First-principles data

At the r2SCAN+rVV10 level, a surface O atom (bonded to 2 Hf, and to Hf of the adsorbate; 0.2 Å below the adsorbate-free surface's top heavy atom) beside reacted Hf(NMe2)4 (turned into C8H25HfN4 (with H from the slab, on N and O)) on amino-functionalized (001) facet of monoclinic-phase HfO$_2$, carrying 3.8 NH$_2$ bridges and 3.8 OH bridges per nm² (surface concentration Γ = 0.95 nm⁻²) (remark: the surface is metastable, as it has a lower form; other products may be lower) shows a length of the shortest oxygen–hafnium bond of 2.03 angstrom, a d$_{max}$(O–Hf) of 2.08 angstrom and an O–Hf(ads) bond length of 2.27 angstrom.